{"formula": "AlH(CH3) adsorbed on the Al/Ni-terminated (110) surface of NiAl precovered with Al at 12.8 nm⁻²", "case": "0.94 nm² cell", "xc": "rev-vdW-DF2", "remark": "an adsorbed state may be short-lived", "net adsorbate charge (Bader partitioning of the electron density) [e]": -0.16, "adsorption-induced work function change [eV]": -0.09, "highest-frequency harmonic mode of the adsorbate [cm^-1]": 3025}
{"formula": "CNH2 adsorbed on θ-CuAl2(001) with Al termination", "xc": "rev-vdW-DF2", "net adsorbate charge (Bader partitioning of the electron density) [e]": -2.08, "work function shift on adsorption at 1 adsorbate per 1.46 nm² [eV]": -0.35, "highest-frequency harmonic mode of the adsorbate [cm^-1]": 3409}
{"formula": "HF adsorbed on Cl-terminated Ge(100)-(2×1) with one Cl per dimer atom", "case": "coverage 0.78 per nm², intact", "xc": "r2SCAN+rVV10", "Bader net charge on the adsorbed molecule or its fragments [e]": -0.06, "E_vac(after adsorption) − E_vac(before adsorption) [eV]": -0.11}
{"formula": "O3 adsorbed on Rh(111) precovered with 2.0 CH2CHCH2 per nm²", "case": "1.01 nm² cell", "xc": "rev-vdW-DF2", "remark": "a stray imaginary mode, so a lower structure may lie near; an adsorbed state may be short-lived; it may split as it lands", "net adsorbate charge (Bader partitioning of the electron density) [e]": -0.94, "adsorption-induced work function change [eV]": 0.34, "highest-frequency harmonic mode of the adsorbate [cm^-1]": 630}
{"formula": "AlCl3 on θ-TaN(0001) with a full NH layer in place of the next N layer", "case": "coverage 1.12 per nm², intact", "xc": "r2SCAN+rVV10", "remark": "an idealized termination; a bond of the surface opens", "Bader net charge on the adsorbed molecule or its fragments [e]": 0.02, "work function change upon adsorption [eV]": 2.53}
{"formula": "Mo(CO)6 on a fluorinated β-Ga2O3(010) slab with 2.9 terminal and 8.7 bridging F per square nanometre", "case": "coverage 0.73 per nm², intact", "xc": "r2SCAN+rVV10", "remark": "the surface is metastable, as it has a lower form", "Bader net charge on the adsorbed molecule or its fragments [e]": 0.05, "E_vac(after adsorption) − E_vac(before adsorption) [eV]": -0.87}
{"formula": "CH3NC(CH3)(O)O adsorbed on Cu(111)", "xc": "rev-vdW-DF2", "remark": "some starts fell apart, so it may be short-lived", "net adsorbate charge (Bader partitioning of the electron density) [e]": -1.54, "work function shift on adsorption at 1 adsorbate per 0.9 nm² [eV]": -0.49, "highest-frequency harmonic mode of the adsorbate [cm^-1]": 3045}
{"formula": "enol Hacac on the unpassivated iridium (111) surface", "case": "coverage 0.98 per nm², intact", "xc": "r2SCAN+rVV10", "Bader net charge on the adsorbed molecule or its fragments [e]": -0.43, "work function change upon adsorption [eV]": -1.02}